DFT results

* amorphous In-Zn oxide (In:Zn = 5:1), In atom (bonded to 5 O at 2.06 to 2.16 Å), defect-free, quenched sample 2: r²SCAN with semicore states (remark: such values missed their lab check, which had only other elements; a learned potential made the glass) ¹¹⁵In C_Q -60 MHz
* In2O3 (amorphous), In atom (bonded to 5 O; 3.33 Å from the defect) at an O vacancy holding two H (charge 0; as two H on metals; the missing O was bonded to 4 In; nearest metals In at 2.1 Å, In at 2.4 Å, In at 2.7 Å, In at 2.8 Å and In at 3.5 Å): HSE06 on r²SCAN geometries (remark: such values missed their lab check, which had only other elements; a learned potential made the glass; includes a lasting rearrangement of the glass) ¹¹⁵In C_Q -294 MHz
* amorphous InGaZnO_x (In/Ga/Zn molar ratio 3/1/2), In atom (bonded to 5 O; to 6 O without the defect; 2.52 Å from the defect) at an O vacancy (charge 0; the missing O was bonded to 2 In and 2 Zn; nearest metals Zn at 1.7 Å, In at 2.0 Å, Zn at 2.3 Å, In at 2.5 Å and In at 3.2 Å): LAK on r²SCAN geometries (remark: such values missed their lab check, which had only other elements; a learned potential made the glass; it may ionize in a larger cell; the sign means little, as η is near 1) ¹¹⁵In C_Q 192 MHz
* amorphous InGaZnO_x (In/Ga/Zn molar ratio 2/3/1), In atom (bonded to 6 O; 2.57 Å from the defect) at interstitial H (charge -1; as a hydroxyl; nearest metals Zn at 2.4 Å, In at 2.5 Å, In at 2.5 Å, In at 2.6 Å and In at 2.9 Å): r2SCAN (remark: such values missed their lab check, which had only other elements; a learned potential made the glass; metals trap two of the electrons, and in HSE06 such forms are almost never as stable as charge +1; includes a lasting rearrangement of the glass) ¹¹⁵In C_Q -293 MHz, asymmetry η_Q of the quadrupole coupling tensor 0.38
* amorphous InGaZnO_x (In/Ga/Zn molar ratio 10/1/1), In atom (bonded to 7 O at 2.13 to 2.63 Å), pristine, quenched model 4: r2SCAN (remark: such values missed their lab check, which had only other elements; a learned potential made the glass) ¹¹⁵In C_Q 171 MHz, asymmetry η_Q of the quadrupole coupling tensor 0.54
* InGaZnO4 (amorphous), In atom (bonded to 6 O; 2.83 Å from the defect) at interstitial H (charge -1; as a hydroxyl; nearest metals Zn at 2.5 Å, Zn at 2.6 Å, In at 2.6 Å, In at 2.8 Å and Ga at 2.9 Å): r2SCAN (remark: such values missed their lab check, which had only other elements; a learned potential made the glass; metals trap two of the electrons, and in HSE06 such forms are almost never as stable as charge +1; includes a lasting rearrangement of the glass) ¹¹⁵In C_Q -177 MHz, asymmetry η_Q of the quadrupole coupling tensor 0.34
* amorphous InGaZnO_x (In/Ga/Zn molar ratio 1/1/4), In atom (bonded to 5 O at 1.97 to 2.26 Å), pristine, quenched model 1: r²SCAN with semicore states (remark: such values missed their lab check, which had only other elements; a learned potential made the glass) ¹¹⁵In C_Q -268 MHz
* amorphous In-Ga-Zn oxide (In:Ga:Zn = 2:1:2), In atom (bonded to 5 O; 3.48 Å from the defect) at an O vacancy holding two H (charge 0; as two H on metals; the missing O was bonded to 1 In, 1 Ga and 2 Zn; nearest metals Zn at 2.0 Å, Zn at 2.0 Å, Ga at 2.5 Å, In at 2.8 Å and Zn at 3.1 Å): HSE06 on r²SCAN geometries (remark: such values missed their lab check, which had only other elements; a learned potential made the glass; includes a lasting rearrangement of the glass) ¹¹⁵In C_Q 193 MHz